tetragonal Rh2CoSb (101) surface, outermost layer Sb, subsurface Rh and, on the other side, outermost layer Rh, subsurface Co; r2SCAN; averaged surface energy E_surf 1.85 J m⁻²; azimuthally averaged mean surface stress (tensile > 0) 3.1 N/m
Na2PdCl4 (P4/ncc), (101) surface, ending in Cl over Cl, from the bulk band edges; HSE06; conduction band minimum below the vacuum level 4.4 eV
tetragonal InAlP2 (P-4m2), native Al interstitial (Al_i); HSE06; no-phonon line energy for electron trapping by the defect in charge state +3 1.23 eV; lattice relaxation energy for electron capture by the +3 charge state 0.07 eV; PL peak position for radiative electron capture by the +3 charge state 1.16 eV; spectral width of the emission at T = 300 K (e⁻ capture, initial q = +3) 0.14 eV
ZnSnSbP (Cc), (010) surface, ending in Zn over P, from the bulk band edges; HSE06; conduction band minimum below the vacuum level 4.1 eV
Cd3Se2S (Cc), (010) surface, ending in Cd2SeS over Cd2Se2; r2SCAN+rVV10; azimuthally averaged tensile surface stress 0.2 N/m
monoclinic Ba3Sn2P4 (P21/c), P-site Ge (Ge_P), 4e site (0.47, 0.07, 0.28); r2SCAN+rVV10 with HSE06 band edges; no-phonon line energy for electron trapping by the defect in charge state 0 0.72 eV; lattice relaxation energy for electron capture by the 0 charge state 0.17 eV; avg. phonon energy (e⁻ capture at q = 0) 23 meV; lower bound on the Huang–Rhys factor S for electron capture in charge state 0 7.3; configuration-coordinate crossing-point barrier for electron capture by the 0 charge state 0.43 eV; PL peak position for radiative electron capture by the 0 charge state 0.54 eV
monoclinic BaTe2F10 (C2/c), H interstitial (H_i); DD-RSH-CAM (remark: further charges may be stable); transition level ε(+1/-1) measured from the VBM 5.72 eV; transition level ε(+1/-1) measured down from the CBM 3.36 eV
triclinic Cu2WO4 (001) surface (P-1), outermost layer half a plane of Cu, subsurface CuO, from the bulk band edges; r2SCAN; ionization energy 5.3 eV
tetragonal UFe8Al4 (100) surface (I4/mmm), outermost layer Al, subsurface Fe; r2SCAN; WF 4.3 eV
trigonal InSiO3 (P-31m), In vacancy (V_In), under the most favorable growth conditions for the defect; r2SCAN with HSE06 band edges; defect formation energy of the +3 charge state for E_F at the valence band edge 5.68 eV; defect formation energy of the +2 charge state for E_F at the valence band edge 4.82 eV; defect formation energy of the 0 charge state for E_F at the valence band edge 6.04 eV; defect formation energy of the -1 charge state for E_F at the valence band edge 7.83 eV; defect formation energy of the -2 charge state for E_F at the valence band edge 9.96 eV; defect formation energy of the -3 charge state for E_F at the valence band edge 13.30 eV
Co2Fe0.25Hf0.75Al (Fm-3m), randomly mixed alloy; r2SCAN; E_f -0.5 eV/atom
La16Al13 (P-62m), (10-10) surface, ending in Al over 2 La; r2SCAN; azimuthally averaged tensile surface stress 1.0 N/m
orthorhombic CsErZnSe3 (Cmcm), antisite Zn on the Er sublattice (Zn_Er), under the most favorable growth conditions for the defect; r2SCAN+rVV10 with HSE06 band edges; formation energy (E_F = E_g/2) 0.47 eV
w-aluminum nitride, Mg-vacancy pair (Mg_Al–V_Al); HSE06 (remark: Mg_Al–v_Al can rearrange into a lower defect); acceptor ionization energy (0/-1) 1.52 eV; transition level ε(0/-1) measured down from the CBM 4.08 eV; transition level ε(-1/-2) measured from the VBM 2.31 eV; transition level ε(-1/-2) measured down from the CBM 3.29 eV; transition level ε(-2/-3) measured from the VBM 2.92 eV; transition level ε(-2/-3) measured down from the CBM 2.68 eV
CdZnSe2 (P-4m2); r2SCAN+rVV10; E_f -0.8 eV/atom
zinc-blende aluminum arsenide (F-43m), Al-vacancy-assisted migration of Al-site Si, 2- charge state; r2SCAN; 3D migration barrier 2.36 eV; maximum saddle-point energy of jumps in which the solute moves 2.36 eV